Calculated properties

Formula	Symmetry	Case	Functional	Remark	Result
the aqueous cleavage of the Ge-Ge bond of GeH-Ge at a corner of a ten-atom cage cut from germanium and capped with H, as on a (111) face (a cluster model of germanium) by HF2⁻	-	3 further explicit waters, etchant at 1 mol/L, direct path with no adduct	ωB97M-V/C-PCM//B3LYP-D4	this method missed its lab check; no saddle was found, so a constrained structure stands in for it	Gibbs energy of the first transition state relative to the separated reactants (Ge-F forms, Ge-Ge breaks and 2 H transfers, 25 °C) 151.0 kJ/mol
gas-phase abstraction Pt(MeCp)(CH3)3 + F → Pt(cyclo[C(CH2)CHCHCHCH])(CH3)3 + HF	-	-	ωB97M-V//ωB97X-D3(BJ)	this method missed its lab check on transition metals' reaction enthalpies	reaction enthalpy at 298 K -173.6 kJ/mol; Gibbs energy of reaction at 100 °C and 1 bar -180.3 kJ/mol; Gibbs energy of reaction at 200 °C and 1 bar -182.8 kJ/mol; Gibbs energy of reaction at 300 °C and 1 bar -185.5 kJ/mol; Gibbs energy of reaction at 400 °C and 1 bar -188.4 kJ/mol
gas-phase ligand exchange Mo((CH3)3CN)2(N(CH3)2)2 + SiH2Cl2 → Mo((CH3)3CN)2(N(CH3)2)Cl + SiH2ClN(CH3)2	-	-	r2SCAN-D4//ωB97X-D3(BJ)	not checked against measurements	activation enthalpy at 298 K (from separated reactants, singlet path) 3.3 kJ/mol
cubic Y2O3	Ia-3	Hf on Y's site next to Si on Y's site, charge -2, C1 symmetry	HSE06 at r2SCAN's lattice	-	mean distance from Si to 2 O neighbours (for the defect's Si) 1.785 Å